Calculated properties

Within PBEsol, Rb3TcO4 (space group I-42m) (+2% uniaxial strain along [100], other dimensions held) is found to have a strain-induced change in total energy of 1.446 meV per atom and a σ (uniaxial, tension positive) of 1.310 GPa. WGeO4 (space group Pnna) (+2% biaxial strain parallel to (001)) was studied in PET-MAD-S 1.6 (machine-learned potential), where its strain-induced change in total energy equals 5.426 meV per atom and its mean in-plane normal stress in the tension-positive convention equals 3.268 GPa. Within r²SCAN, MnNiGa (space group P63/mmc) (remark: doubtful) is found to have a cell volume per atom of 13.0 Å³/atom. Within PBEsol, Cs2SO3 (space group P-3m1) is found to have a lowest q = 0 optical phonon frequency ν_opt (minus sign if imaginary) of 33.50 cm⁻¹, an average high-frequency dielectric constant of 2.800, a n_avg (long-wavelength limit, mean over directions) of 1.673 and an optical birefringence (extraordinary minus ordinary) of -0.034. Within r²SCAN, Ni3PdPt4Pb4 (space group Cm) is found to have a ρ of 14.74 g/cm³, a ⟨d_NN⟩ of 2.660 Å, a unit-cell parameter a of 7.994 Å, a b lattice parameter of 8.013 Å, a c-axis lattice parameter of 7.760 Å and a conventional unit-cell parameter β of 120.9 °. Co2AgS4 (space group Fd-3m) (at a pressure of 5 GPa) was studied in PBEsol+DMFT, where its calculated energy band gap equals 0.00 eV. CdHg2Zn2S5 (space group R3m) (at 8 GPa) was studied in HSE06, where its unit-cell parameter a equals 3.870 Å, its c-axis lattice parameter equals 48.86 Å, its ρ equals 6.325 g/cm³, its ⟨d_NN⟩ equals 2.361 Å, its shortest Hg–X distance (X in the first shell) equals 2.431 Å and its maximum first-shell bond length around mercury equals 2.471 Å. CaNiSi3 (space group Cmmm) was studied in r²SCAN, where its cell volume per atom equals 16.7 Å³/atom. Within r²SCAN, ordered Ga0.5Al0.5N (space group P3m1) (50% unlike-species pairs, P3m1 ordering) is found to have an energy measured from that of the P3m1 ordering with an unlike-pair fraction of 25% of 0.852 meV per atom. Within PBE0, antiperovskite Ca3SnO (space group Pm-3m) (+0.75% biaxial strain parallel to (110)) is found to have a calculated minimum direct energy gap of 1.087 eV. Co3CuAl6 (space group P3m1) was studied in r²SCAN, where its ρ equals 4.916 g/cm³, its ⟨d_NN⟩ equals 2.399 Å, its unit-cell parameter a equals 4.007 Å, its c-axis lattice parameter equals 9.772 Å and its average nearest-neighbor distance at the 11-coordinate Co site equals 2.523 Å. C14H8N2 (space group P21) was studied in TASK (remark: doubtful: this method may have relaxed the cell to another structure than the given one), where its harmonic mean of the directional hole effective masses equals 3.032 m₀.